DFT results

Vanadium replacing silicon in alpha-quartz silicon dioxide (charge -1, spin 1, about C2 symmetry, nucleus: V with 4 O at 1.86 Å, part of the defect and with the most spin) was studied in DD-PBE0 on HSE06 geometries (remark: transition-metal guests' couplings missed their lab check; the orbital term is left out, and may be large), where its isotropic ⁵¹V hyperfine coupling constant equals -136 MHz and its axial anisotropy (A∥ − A_iso)/2 of the ⁵¹V hyperfine tensor equals 0.87 MHz.